Relaxed structures from a DFT study of the etch step *GeF2 + *O + HF(g) + H2O(g) → *GeF2-F + *O-H + H2O(g) (HF splitting its H-F bond over GeF2 and O, with H2O as the proton's relay) on fluorinated rutile GeO2(110), with 5.6 terminal F and 5.6 bridging F per nm²

They can include metastable forms, forms that only their symmetry keeps from distorting, and reference structures, such as a clean host or a free molecule. Many lattices were held, and may come from another functional. Learned potentials proposed many of the starting structures, and made any amorphous part.

A slab (25 F, 48 Ge, 3 H and 85 O atoms), relaxed in r2SCAN+rVV10 with the first 78 atoms held:
161
Lattice="10.6193 0 0 3.3333 10.0826 0 0 0 30" pbc="T T F"
F 0 0 6
F 2.326 1.68 6
F 4.652 3.361 6
F 6.977 5.041 6
F 9.302 6.722 6
F 11.627 8.402 6
F 6.473 0.841 6.663
F 8.798 2.521 6.663
F 11.123 4.201 6.662
F 2.83 5.882 6.662
F 5.155 7.562 6.662
F 7.481 9.243 6.663
Ge 0 0.001 7.717
Ge 2.326 1.681 7.717
Ge 4.651 3.361 7.717
Ge 6.977 5.042 7.717
Ge 9.302 6.722 7.717
Ge 11.627 8.403 7.717
O 8.725 0.173 7.83
O 4.22 1.508 7.831
O 11.05 1.853 7.83
O 6.546 3.189 7.831
O 2.756 3.534 7.83
O 8.871 4.869 7.831
O 5.082 5.214 7.83
O 11.196 6.55 7.831
O 7.407 6.895 7.83
O 2.903 8.23 7.83
O 9.733 8.575 7.83
O 5.228 9.91 7.83
Ge 5.31 0.001 7.934
Ge 7.635 1.681 7.934
Ge 9.961 3.361 7.934
Ge 1.667 5.042 7.933
Ge 3.992 6.722 7.933
Ge 6.318 8.403 7.934
O 6.473 0.841 9.081
O 8.798 2.521 9.082
O 11.123 4.201 9.081
O 2.829 5.882 9.081
O 5.155 7.562 9.081
O 7.48 9.243 9.081
O 0.001 0 9.687
O 2.326 1.681 9.687
O 4.651 3.361 9.687
O 6.977 5.041 9.687
O 9.302 6.722 9.687
O 11.628 8.402 9.687
Ge 1.163 0.84 10.883
Ge 3.489 2.521 10.883
Ge 5.814 4.201 10.883
Ge 8.139 5.882 10.883
Ge 10.465 7.562 10.883
Ge 12.79 9.243 10.883
O 8.341 0.704 10.957
Ge 6.473 0.84 11.008
O 4.604 0.977 10.957
O 10.666 2.385 10.957
Ge 8.798 2.521 11.009
O 6.93 2.657 10.957
O 2.373 4.065 10.957
Ge 11.123 4.201 11.009
O 9.255 4.338 10.958
O 4.698 5.745 10.957
Ge 2.83 5.882 11.008
O 11.58 6.018 10.957
O 7.023 7.426 10.957
Ge 5.155 7.562 11.008
O 3.287 7.699 10.958
O 9.349 9.106 10.957
Ge 7.481 9.243 11.008
O 5.612 9.379 10.957
O 0 0.001 12.112
O 2.326 1.681 12.112
O 4.651 3.361 12.112
O 6.976 5.042 12.112
O 9.302 6.722 12.112
O 11.627 8.403 12.112
O 6.475 0.839 12.888
O 8.799 2.519 12.888
O 11.124 4.199 12.887
O 2.829 5.881 12.887
O 5.156 7.563 12.887
O 7.483 9.242 12.887
Ge 0.001 0 13.989
O 8.752 0.136 14.044
O 4.195 1.545 14.042
Ge 2.327 1.68 13.989
O 11.077 1.817 14.044
O 6.521 3.224 14.038
Ge 4.653 3.362 13.996
O 2.783 3.498 14.045
O 8.845 4.904 14.041
Ge 6.976 5.04 13.996
O 5.107 5.18 14.039
O 11.172 6.584 14.04
Ge 9.302 6.721 13.989
O 7.433 6.858 14.045
O 2.878 8.264 14.04
Ge 11.628 8.402 13.989
O 9.76 8.538 14.044
O 5.203 9.945 14.04
Ge 5.312 0.002 14.117
Ge 7.636 1.681 14.119
Ge 9.959 3.36 14.117
Ge 1.666 5.04 14.115
Ge 3.993 6.722 14.112
Ge 6.32 8.403 14.115
O 6.472 0.843 15.316
O 8.797 2.523 15.316
O 11.123 4.204 15.314
O 2.832 5.883 15.315
O 5.153 7.561 15.315
O 7.479 9.244 15.314
O 2.329 1.677 15.915
O 4.659 3.366 15.921
O 6.97 5.036 15.921
O 9.305 6.718 15.915
O 11.634 8.395 15.917
O 3.339 10.075 15.917
Ge 1.164 0.84 17.067
Ge 3.492 2.519 17.061
Ge 5.821 4.193 17.099
Ge 8.141 5.879 17.061
Ge 10.465 7.562 17.067
Ge 12.79 9.244 17.067
O 8.37 0.666 17.161
O 4.581 1.009 17.172
O 10.698 2.346 17.163
O 6.906 2.691 17.187
O 2.397 4.032 17.167
O 9.233 4.371 17.171
O 4.725 5.709 17.197
O 11.557 6.055 17.178
O 7.048 7.393 17.167
O 3.265 7.73 17.187
O 9.377 9.065 17.162
O 5.586 9.413 17.179
Ge 6.475 0.837 17.293
Ge 8.801 2.518 17.293
Ge 11.122 4.198 17.282
Ge 2.828 5.878 17.273
Ge 5.16 7.563 17.274
Ge 7.485 9.244 17.282
F 2.326 1.681 18.337
F 4.621 3.353 18.334
F 6.995 5.069 18.334
F 9.303 6.722 18.337
F 11.631 8.403 18.341
F 3.333 10.081 18.341
F 6.486 0.807 19.009
F 8.828 2.499 19.009
F 11.133 4.196 19.005
F 2.815 5.881 19.013
F 5.162 7.575 19.014
F 7.485 9.234 19.005
F 6.191 3.689 20.425
H 3.888 5.551 20.707
H 5.11 6.445 20.697
H 5.658 4.418 20.76
O 4.757 5.649 21.116

A slab (25 F, 48 Ge, 3 H and 85 O atoms), relaxed in r2SCAN+rVV10 with the first 78 atoms held:
161
Lattice="10.6193 0 0 3.3333 10.0826 0 0 0 30" pbc="T T F"
F 0 0 6
F 2.326 1.68 6
F 4.652 3.361 6
F 6.977 5.041 6
F 9.302 6.722 6
F 11.627 8.402 6
F 6.473 0.841 6.663
F 8.798 2.521 6.663
F 11.123 4.201 6.662
F 2.83 5.882 6.662
F 5.155 7.562 6.662
F 7.481 9.243 6.663
Ge 0 0.001 7.717
Ge 2.326 1.681 7.717
Ge 4.651 3.361 7.717
Ge 6.977 5.042 7.717
Ge 9.302 6.722 7.717
Ge 11.627 8.403 7.717
O 8.725 0.173 7.83
O 4.22 1.508 7.831
O 11.05 1.853 7.83
O 6.546 3.189 7.831
O 2.756 3.534 7.83
O 8.871 4.869 7.831
O 5.082 5.214 7.83
O 11.196 6.55 7.831
O 7.407 6.895 7.83
O 2.903 8.23 7.83
O 9.733 8.575 7.83
O 5.228 9.91 7.83
Ge 5.31 0.001 7.934
Ge 7.635 1.681 7.934
Ge 9.961 3.361 7.934
Ge 1.667 5.042 7.933
Ge 3.992 6.722 7.933
Ge 6.318 8.403 7.934
O 6.473 0.841 9.081
O 8.798 2.521 9.082
O 11.123 4.201 9.081
O 2.829 5.882 9.081
O 5.155 7.562 9.081
O 7.48 9.243 9.081
O 0.001 0 9.687
O 2.326 1.681 9.687
O 4.651 3.361 9.687
O 6.977 5.041 9.687
O 9.302 6.722 9.687
O 11.628 8.402 9.687
Ge 1.163 0.84 10.883
Ge 3.489 2.521 10.883
Ge 5.814 4.201 10.883
Ge 8.139 5.882 10.883
Ge 10.465 7.562 10.883
Ge 12.79 9.243 10.883
O 8.341 0.704 10.957
Ge 6.473 0.84 11.008
O 4.604 0.977 10.957
O 10.666 2.385 10.957
Ge 8.798 2.521 11.009
O 6.93 2.657 10.957
O 2.373 4.065 10.957
Ge 11.123 4.201 11.009
O 9.255 4.338 10.958
O 4.698 5.745 10.957
Ge 2.83 5.882 11.008
O 11.58 6.018 10.957
O 7.023 7.426 10.957
Ge 5.155 7.562 11.008
O 3.287 7.699 10.958
O 9.349 9.106 10.957
Ge 7.481 9.243 11.008
O 5.612 9.379 10.957
O 0 0.001 12.112
O 2.326 1.681 12.112
O 4.651 3.361 12.112
O 6.976 5.042 12.112
O 9.302 6.722 12.112
O 11.627 8.403 12.112
O 6.467 0.853 12.881
O 8.788 2.53 12.881
O 11.123 4.201 12.88
O 2.835 5.872 12.884
O 5.163 7.554 12.885
O 7.481 9.244 12.88
Ge 0 0.001 13.979
O 8.752 0.135 14.022
Ge 2.328 1.682 14.002
O 11.081 1.816 14.034
Ge 4.65 3.362 14.013
Ge 6.976 5.043 14.013
O 11.172 6.584 14.038
Ge 9.3 6.72 14.002
O 2.878 8.264 14.021
Ge 11.627 8.403 13.979
O 9.759 8.534 14.034
O 5.203 9.945 14.038
Ge 5.313 -0.001 14.11
O 4.199 1.558 14.063
Ge 7.639 1.675 14.117
O 6.513 3.234 14.095
Ge 9.961 3.358 14.11
O 2.791 3.503 14.064
O 8.831 4.905 14.063
Ge 12.28 5.041 14.115
O 5.112 5.173 14.087
Ge 3.988 6.729 14.098
O 7.426 6.853 14.065
Ge 6.321 8.409 14.115
O 6.479 0.821 15.292
O 8.815 2.509 15.292
O 11.111 4.21 15.293
O 2.841 5.891 15.3
O 5.143 7.555 15.3
O 7.477 9.257 15.293
O 2.308 1.677 15.931
O 9.312 6.738 15.931
O 11.65 8.405 15.898
O 13.944 10.062 15.898
O 4.622 3.369 16.059
O 6.979 5.072 16.058
O 6.939 2.645 17.045
Ge 1.123 0.827 17.052
O 10.668 2.348 17.146
O 2.336 4.055 17.107
Ge 5.842 4.164 17.128
O 9.25 4.382 17.15
O 7.046 7.458 17.107
Ge 10.491 7.596 17.052
O 9.384 9.094 17.146
Ge 12.789 9.245 17.064
O 8.375 0.657 17.158
O 4.565 0.996 17.151
Ge 3.415 2.49 17.153
Ge 2.816 5.871 17.233
Ge 8.192 5.942 17.152
O 11.573 6.076 17.152
Ge 5.171 7.573 17.232
O 3.272 7.72 17.195
O 5.561 9.405 17.151
Ge 6.474 0.838 17.267
Ge 8.8 2.52 17.267
Ge 11.103 4.213 17.277
O 4.721 5.715 17.27
Ge 7.477 9.266 17.277
F 11.663 8.424 18.338
F 13.922 10.056 18.338
F 2.144 1.556 18.365
F 9.477 6.856 18.364
F 3.969 3.047 18.69
F 7.489 5.59 18.688
F 5.987 3.961 18.86
F 6.472 0.872 18.99
F 8.769 2.534 18.99
F 11.13 4.208 19.005
F 2.762 5.875 19.02
F 5.185 7.625 19.02
F 7.473 9.238 19.005
H 5.342 4.857 19.953
H 3.899 5.53 20.014
H 5.157 6.438 20.014
O 4.821 5.577 20.416

A slab (25 F, 48 Ge, 3 H and 85 O atoms), relaxed in r2SCAN+rVV10 with the first 78 atoms held:
161
Lattice="10.6193 0 0 3.3333 10.0826 0 0 0 30" pbc="T T F"
F 0 0 6
F 2.326 1.68 6
F 4.652 3.361 6
F 6.977 5.041 6
F 9.302 6.722 6
F 11.627 8.402 6
F 6.473 0.841 6.663
F 8.798 2.521 6.663
F 11.123 4.201 6.662
F 2.83 5.882 6.662
F 5.155 7.562 6.662
F 7.481 9.243 6.663
Ge 0 0.001 7.717
Ge 2.326 1.681 7.717
Ge 4.651 3.361 7.717
Ge 6.977 5.042 7.717
Ge 9.302 6.722 7.717
Ge 11.627 8.403 7.717
O 8.725 0.173 7.83
O 4.22 1.508 7.831
O 11.05 1.853 7.83
O 6.546 3.189 7.831
O 2.756 3.534 7.83
O 8.871 4.869 7.831
O 5.082 5.214 7.83
O 11.196 6.55 7.831
O 7.407 6.895 7.83
O 2.903 8.23 7.83
O 9.733 8.575 7.83
O 5.228 9.91 7.83
Ge 5.31 0.001 7.934
Ge 7.635 1.681 7.934
Ge 9.961 3.361 7.934
Ge 1.667 5.042 7.933
Ge 3.992 6.722 7.933
Ge 6.318 8.403 7.934
O 6.473 0.841 9.081
O 8.798 2.521 9.082
O 11.123 4.201 9.081
O 2.829 5.882 9.081
O 5.155 7.562 9.081
O 7.48 9.243 9.081
O 0.001 0 9.687
O 2.326 1.681 9.687
O 4.651 3.361 9.687
O 6.977 5.041 9.687
O 9.302 6.722 9.687
O 11.628 8.402 9.687
Ge 1.163 0.84 10.883
Ge 3.489 2.521 10.883
Ge 5.814 4.201 10.883
Ge 8.139 5.882 10.883
Ge 10.465 7.562 10.883
Ge 12.79 9.243 10.883
O 8.341 0.704 10.957
Ge 6.473 0.84 11.008
O 4.604 0.977 10.957
O 10.666 2.385 10.957
Ge 8.798 2.521 11.009
O 6.93 2.657 10.957
O 2.373 4.065 10.957
Ge 11.123 4.201 11.009
O 9.255 4.338 10.958
O 4.698 5.745 10.957
Ge 2.83 5.882 11.008
O 11.58 6.018 10.957
O 7.023 7.426 10.957
Ge 5.155 7.562 11.008
O 3.287 7.699 10.958
O 9.349 9.106 10.957
Ge 7.481 9.243 11.008
O 5.612 9.379 10.957
O 0 0.001 12.112
O 2.326 1.681 12.112
O 4.651 3.361 12.112
O 6.976 5.042 12.112
O 9.302 6.722 12.112
O 11.627 8.403 12.112
O 6.472 0.84 12.887
O 8.799 2.522 12.887
O 11.124 4.203 12.887
O 2.83 5.883 12.888
O 5.154 7.564 12.888
O 7.479 9.243 12.887
Ge 0 0 13.989
O 8.75 0.139 14.039
O 4.196 1.545 14.043
Ge 2.326 1.682 13.989
O 11.076 1.819 14.04
O 6.521 3.223 14.039
Ge 4.653 3.363 13.994
O 2.784 3.499 14.042
O 8.845 4.904 14.044
Ge 6.975 5.041 13.995
O 5.108 5.179 14.038
O 11.17 6.586 14.042
Ge 9.302 6.722 13.989
O 7.433 6.858 14.042
O 2.876 8.267 14.043
Ge 11.627 8.403 13.99
O 9.758 8.541 14.04
O 5.202 9.947 14.043
Ge 5.309 0 14.114
Ge 7.635 1.682 14.111
Ge 9.963 3.363 14.114
Ge 1.669 5.043 14.117
Ge 3.993 6.722 14.119
Ge 6.316 8.402 14.118
O 6.474 0.843 15.314
O 8.796 2.52 15.313
O 11.125 4.201 15.313
O 2.831 5.881 15.317
O 5.156 7.56 15.317
O 7.483 9.243 15.314
O 10.616 0.006 15.916
O 2.327 1.683 15.915
O 4.658 3.366 15.921
O 6.97 5.036 15.92
O 9.3 6.726 15.915
O 11.625 8.408 15.917
Ge 1.165 0.841 17.066
Ge 3.489 2.525 17.063
Ge 5.809 4.209 17.098
Ge 8.137 5.883 17.061
Ge 10.465 7.562 17.067
Ge 12.792 9.242 17.066
O 8.363 0.671 17.181
O 4.583 1.01 17.172
O 10.694 2.349 17.168
O 6.905 2.693 17.197
O 2.396 4.032 17.173
O 9.232 4.371 17.166
O 4.723 5.712 17.187
O 11.551 6.056 17.166
O 7.049 7.394 17.169
O 3.26 7.737 17.165
O 9.378 9.074 17.179
O 5.586 9.42 17.164
Ge 6.471 0.841 17.274
Ge 8.803 2.523 17.27
Ge 11.125 4.204 17.282
Ge 2.829 5.884 17.294
Ge 5.154 7.565 17.294
Ge 7.478 9.242 17.282
F 10.615 0.005 18.34
F 2.325 1.681 18.336
F 4.635 3.336 18.334
F 7.007 5.051 18.334
F 9.303 6.722 18.337
F 11.629 8.405 18.341
F 6.475 0.834 19.016
F 8.822 2.509 19.005
F 11.109 4.201 19.006
F 2.805 5.901 19.01
F 5.146 7.593 19.01
F 7.48 9.246 19.005
F 5.472 4.658 20.442
H 6.799 2.024 20.532
H 6.041 3.958 20.777
H 7.909 2.964 20.966
O 6.984 2.756 21.138

A slab (25 F, 48 Ge, 3 H and 85 O atoms), relaxed in r2SCAN+rVV10 with the first 78 atoms held:
161
Lattice="10.6193 0 0 3.3333 10.0826 0 0 0 30" pbc="T T F"
F 0 0 6
F 2.326 1.68 6
F 4.652 3.361 6
F 6.977 5.041 6
F 9.302 6.722 6
F 11.627 8.402 6
F 6.473 0.841 6.663
F 8.798 2.521 6.663
F 11.123 4.201 6.662
F 2.83 5.882 6.662
F 5.155 7.562 6.662
F 7.481 9.243 6.663
Ge 0 0.001 7.717
Ge 2.326 1.681 7.717
Ge 4.651 3.361 7.717
Ge 6.977 5.042 7.717
Ge 9.302 6.722 7.717
Ge 11.627 8.403 7.717
O 8.725 0.173 7.83
O 4.22 1.508 7.831
O 11.05 1.853 7.83
O 6.546 3.189 7.831
O 2.756 3.534 7.83
O 8.871 4.869 7.831
O 5.082 5.214 7.83
O 11.196 6.55 7.831
O 7.407 6.895 7.83
O 2.903 8.23 7.83
O 9.733 8.575 7.83
O 5.228 9.91 7.83
Ge 5.31 0.001 7.934
Ge 7.635 1.681 7.934
Ge 9.961 3.361 7.934
Ge 1.667 5.042 7.933
Ge 3.992 6.722 7.933
Ge 6.318 8.403 7.934
O 6.473 0.841 9.081
O 8.798 2.521 9.082
O 11.123 4.201 9.081
O 2.829 5.882 9.081
O 5.155 7.562 9.081
O 7.48 9.243 9.081
O 0.001 0 9.687
O 2.326 1.681 9.687
O 4.651 3.361 9.687
O 6.977 5.041 9.687
O 9.302 6.722 9.687
O 11.628 8.402 9.687
Ge 1.163 0.84 10.883
Ge 3.489 2.521 10.883
Ge 5.814 4.201 10.883
Ge 8.139 5.882 10.883
Ge 10.465 7.562 10.883
Ge 12.79 9.243 10.883
O 8.341 0.704 10.957
Ge 6.473 0.84 11.008
O 4.604 0.977 10.957
O 10.666 2.385 10.957
Ge 8.798 2.521 11.009
O 6.93 2.657 10.957
O 2.373 4.065 10.957
Ge 11.123 4.201 11.009
O 9.255 4.338 10.958
O 4.698 5.745 10.957
Ge 2.83 5.882 11.008
O 11.58 6.018 10.957
O 7.023 7.426 10.957
Ge 5.155 7.562 11.008
O 3.287 7.699 10.958
O 9.349 9.106 10.957
Ge 7.481 9.243 11.008
O 5.612 9.379 10.957
O 0 0.001 12.112
O 2.326 1.681 12.112
O 4.651 3.361 12.112
O 6.976 5.042 12.112
O 9.302 6.722 12.112
O 11.627 8.403 12.112
O 6.474 0.839 12.888
O 8.799 2.52 12.888
O 11.123 4.2 12.887
O 2.829 5.881 12.887
O 5.156 7.563 12.887
O 7.482 9.243 12.886
Ge 0.001 0 13.989
O 8.752 0.136 14.043
O 4.195 1.545 14.042
Ge 2.327 1.681 13.989
O 11.077 1.817 14.043
O 6.521 3.224 14.038
Ge 4.653 3.362 13.994
O 2.783 3.499 14.042
O 8.845 4.905 14.042
Ge 6.976 5.04 13.995
O 5.107 5.18 14.038
O 11.172 6.584 14.04
Ge 9.302 6.721 13.989
O 7.433 6.859 14.043
O 2.878 8.264 14.04
Ge 11.628 8.402 13.99
O 9.759 8.539 14.043
O 5.203 9.945 14.04
Ge 5.312 0.002 14.117
Ge 7.636 1.681 14.118
Ge 9.96 3.36 14.118
Ge 1.667 5.04 14.114
Ge 3.993 6.721 14.111
Ge 6.32 8.404 14.114
O 6.473 0.842 15.317
O 8.797 2.522 15.316
O 11.124 4.203 15.314
O 2.832 5.882 15.314
O 5.154 7.56 15.313
O 7.481 9.243 15.313
O 2.328 1.682 15.914
O 4.657 3.367 15.919
O 6.969 5.037 15.919
O 9.306 6.718 15.915
O 11.631 8.397 15.917
O 3.337 10.077 15.916
Ge 1.164 0.842 17.065
Ge 3.492 2.52 17.062
Ge 5.819 4.195 17.097
Ge 8.14 5.879 17.061
Ge 10.464 7.562 17.068
Ge 12.789 9.244 17.066
O 8.369 0.667 17.165
O 4.58 1.008 17.172
O 10.697 2.347 17.164
O 6.905 2.692 17.185
O 2.398 4.034 17.172
O 9.234 4.371 17.168
O 4.725 5.71 17.195
O 11.559 6.056 17.181
O 7.047 7.393 17.166
O 3.262 7.73 17.179
O 9.376 9.066 17.166
O 5.586 9.416 17.168
Ge 6.474 0.839 17.293
Ge 8.8 2.52 17.292
Ge 11.123 4.199 17.283
Ge 2.83 5.879 17.274
Ge 5.159 7.566 17.268
Ge 7.484 9.243 17.283
F 2.324 1.678 18.335
F 4.623 3.35 18.332
F 6.997 5.065 18.332
F 9.301 6.723 18.337
F 11.63 8.403 18.341
F 3.335 10.078 18.34
F 6.482 0.813 19.01
F 8.822 2.506 19.009
F 11.128 4.199 19.006
F 2.83 5.886 19.017
F 5.15 7.588 19.004
F 7.474 9.229 19.006
F 6.052 3.838 20.458
H 4.022 5.968 20.556
H 5.549 4.585 20.806
H 5.288 6.636 21.073
O 4.736 5.856 21.2

A slab (25 F, 48 Ge, 1 H and 84 O atoms), relaxed in r2SCAN+rVV10 with the first 78 atoms held:
158
Lattice="10.6193 0 0 3.3333 10.0826 0 0 0 30" pbc="T T F"
F 0 0 6
F 2.326 1.68 6
F 4.652 3.361 6
F 6.977 5.041 6
F 9.302 6.722 6
F 11.627 8.402 6
F 6.473 0.841 6.663
F 8.798 2.521 6.663
F 11.123 4.201 6.662
F 2.83 5.882 6.662
F 5.155 7.562 6.662
F 7.481 9.243 6.663
Ge 0 0.001 7.717
Ge 2.326 1.681 7.717
Ge 4.651 3.361 7.717
Ge 6.977 5.042 7.717
Ge 9.302 6.722 7.717
Ge 11.627 8.403 7.717
O 8.725 0.173 7.83
O 4.22 1.508 7.831
O 11.05 1.853 7.83
O 6.546 3.189 7.831
O 2.756 3.534 7.83
O 8.871 4.869 7.831
O 5.082 5.214 7.83
O 11.196 6.55 7.831
O 7.407 6.895 7.83
O 2.903 8.23 7.83
O 9.733 8.575 7.83
O 5.228 9.91 7.83
Ge 5.31 0.001 7.934
Ge 7.635 1.681 7.934
Ge 9.961 3.361 7.934
Ge 1.667 5.042 7.933
Ge 3.992 6.722 7.933
Ge 6.318 8.403 7.934
O 6.473 0.841 9.081
O 8.798 2.521 9.082
O 11.123 4.201 9.081
O 2.829 5.882 9.081
O 5.155 7.562 9.081
O 7.48 9.243 9.081
O 0.001 0 9.687
O 2.326 1.681 9.687
O 4.651 3.361 9.687
O 6.977 5.041 9.687
O 9.302 6.722 9.687
O 11.628 8.402 9.687
Ge 1.163 0.84 10.883
Ge 3.489 2.521 10.883
Ge 5.814 4.201 10.883
Ge 8.139 5.882 10.883
Ge 10.465 7.562 10.883
Ge 12.79 9.243 10.883
O 8.341 0.704 10.957
Ge 6.473 0.84 11.008
O 4.604 0.977 10.957
O 10.666 2.385 10.957
Ge 8.798 2.521 11.009
O 6.93 2.657 10.957
O 2.373 4.065 10.957
Ge 11.123 4.201 11.009
O 9.255 4.338 10.958
O 4.698 5.745 10.957
Ge 2.83 5.882 11.008
O 11.58 6.018 10.957
O 7.023 7.426 10.957
Ge 5.155 7.562 11.008
O 3.287 7.699 10.958
O 9.349 9.106 10.957
Ge 7.481 9.243 11.008
O 5.612 9.379 10.957
O 0 0.001 12.112
O 2.326 1.681 12.112
O 4.651 3.361 12.112
O 6.976 5.042 12.112
O 9.302 6.722 12.112
O 11.627 8.403 12.112
O 6.465 0.857 12.875
O 8.784 2.536 12.88
O 11.115 4.21 12.88
O 2.828 5.881 12.892
O 5.158 7.563 12.891
O 7.478 9.245 12.875
Ge 10.617 0.006 13.979
O 8.751 0.138 14.01
Ge 2.325 1.686 13.987
O 11.077 1.821 14.013
Ge 4.651 3.372 14.008
O 2.787 3.51 14.046
Ge 6.971 5.048 14.019
Ge 9.293 6.721 14.016
O 2.876 8.267 14.034
Ge 11.621 8.407 13.979
O 9.752 8.533 14.029
O 5.2 9.945 14.04
Ge 5.31 0.005 14.102
O 4.196 1.563 14.057
Ge 7.64 1.677 14.114
O 6.517 3.241 14.097
Ge 9.958 3.359 14.109
O 8.824 4.908 14.079
Ge 12.278 5.039 14.12
O 5.113 5.187 14.067
O 11.169 6.584 14.058
Ge 3.984 6.735 14.1
O 7.418 6.854 14.066
Ge 6.32 8.412 14.115
O 6.485 0.816 15.279
O 8.817 2.506 15.295
O 11.109 4.203 15.293
O 2.866 5.875 15.32
O 5.143 7.543 15.319
O 7.473 9.264 15.281
O 10.606 0.016 15.895
O 2.282 1.712 15.9
O 11.635 8.427 15.89
O 4.618 3.419 15.996
O 9.272 6.75 15.953
O 6.93 5.085 16.114
O 6.937 2.602 17.03
Ge 10.473 7.621 17.043
Ge 1.115 0.877 17.055
O 4.562 1.019 17.09
Ge 3.41 2.523 17.083
O 2.321 4.071 17.123
O 9.219 4.386 17.148
O 11.53 6.085 17.092
O 7.016 7.505 17.093
O 3.263 7.746 17.126
O 9.372 9.112 17.125
Ge 12.786 9.268 17.056
O 5.56 9.487 17.131
O 8.376 0.665 17.161
O 10.663 2.368 17.164
Ge 5.866 4.05 17.155
Ge 2.719 5.919 17.241
Ge 8.154 5.966 17.203
Ge 5.155 7.701 17.236
Ge 6.47 0.822 17.26
Ge 8.799 2.523 17.276
Ge 11.076 4.23 17.281
Ge 7.479 9.299 17.267
O 4.709 5.695 17.445
F 10.608 -0.001 18.329
F 2.206 1.651 18.333
F 11.686 8.439 18.318
H 4.723 5.723 18.441
F 9.564 6.931 18.395
F 4.229 3.127 18.487
F 6.16 4.182 18.832
F 7.643 5.796 18.819
F 6.446 0.874 18.977
F 8.754 2.531 18.992
F 11.105 4.258 19
F 2.783 5.941 18.977
F 5.117 7.602 18.969
F 7.451 9.301 18.987
